Simulation summary

r2SCAN meta-GGA gives the Ca4GeS5 (100) surface (space group I4) (13.3 Å thick layer) a mean distance to the nearest neighbour of 2.658 Å, a distance between the film's outermost nuclei of 12.62 Å and a shortest distance between two atoms of 2.327 Å.
DFT (PBEsol) predicts that a neutral Ga vacancy defect (Vac_Ga) in CaYPd4Ga2 (space group P-6m2) (32-atom simulation cell, with respect to the elemental phases) has a formation energy of 2.47 eV.
PET-OMat-S (machine-learned potential) gives VRu4Ge3 (space group I4/mmm) a formation energy of -0.25 eV/atom.
PBEsol+D3 predicts that ordered Hg0.25Cd0.75S (space group Amm2) (remark: doubtful: it includes the strain energy of another functional's geometry) has a formation energy of -0.58 eV/atom.
SOGGA gives MgCdS2 (space group Cm) a formation energy of -0.96 eV/atom.
rVV10 predicts that Fe at the Pt position (Fe_Pt) (site 1 of 2) in VPt3S8 (space group P-3m1) (1/9 substitution) has a density of states within about 0.4 eV of the Fermi level of 0.412 states/eV per atom, a spin polarisation near the Fermi level of 29.89 %, a net spin moment of the cell of 5.015 μB and a largest spin moment on one atom of 1.370 μB.
vdW-DF2 gives ScGeBiTe4 (space group R3m) a hole mass (harmonic mean over directions) of 0.195 m_e.
PET-OMat-S+D3(BJ) (machine-learned potential) predicts that ordered Ba0.5Ca0.5As (space group P-6m2) has a shear modulus (Hill average) of 18.93 GPa, a Young's modulus (Hill average) of 48.98 GPa, an elastic constant C11 of 59.40 GPa, an elastic constant C12 of 36.32 GPa, an elastic constant C13 of 22.44 GPa and an elastic constant C33 of 75.55 GPa.
r2SCAN meta-GGA gives Cs2Ti2TeSe3 (space group P1) a net magnetic moment of 0.25 μB/atom.
HSE06 hybrid DFT gives the NbVO5 (010) surface (space group P2_1/m) (3.7 Å thick layer) a calculated smallest direct gap of 3.903 eV.
r2SCAN+D3(BJ) predicts that TaMoS3Se (space group Cm) has a calculated band gap of 0.00 eV.
PBEsol+DMFT predicts that the ScNiCu (100) surface (space group Cmcm) (3.9 Å thick layer) has a largest lasting moment of a d shell in the paramagnet of 0.047 μB, a largest instantaneous moment of a d shell of 0.958 μB and a mass enhancement of the quasiparticles of 1.068.
DFT (PBEsol) gives CsPb2F5 (space group I4/mmm) a calculated widest gap near the Fermi level of 3.586 eV and a calculated gap between filled and empty levels of 3.586 eV.
r2SCAN meta-GGA predicts that the wolframite-type GaTaO4 (001) surface (9.9 Å thick layer) has an electron affinity of 3.81 eV.
r2SCAN+SOC predicts that a neutral Rh vacancy in V2RhC (space group P63/mmc) (32-atom cell, from the pure elements) (remark: doubtful: it includes the strain energy of another functional's geometry) has a formation energy of 2.87 eV.
HSE06 hybrid DFT predicts that a neutral H interstitial in FePO4 (space group P-1) (36-atom cell) has a calculated widest gap near the Fermi level of 1.795 eV, a calculated gap between filled and empty levels of 0.266 eV, a net spin moment of the cell of 1 μB and a largest spin moment on one atom of 4.116 μB.